| Compound | Symmetry | Case | Method | Ballistic-limit conductance per cross-sectional area, current crossing the (001) plane [×10¹⁵ S/m²] | Ballistic-limit conductance per cross-sectional area, current crossing the (100) plane [×10¹⁵ S/m²] | Ballistic-limit conductance per cross-sectional area, current crossing the (110) plane [×10¹⁵ S/m²] | Ballistic-limit conductance per cross-sectional area, current crossing the (101) plane [×10¹⁵ S/m²] | Ballistic-limit conductance per cross-sectional area, current crossing the (111) plane [×10¹⁵ S/m²] |
|---|---|---|---|---|---|---|---|---|
| TiGeSb | P4/nmm | r2SCAN structure | HSE06 | 0.242 | 0.567 | 0.484 | 0.522 | 0.474 |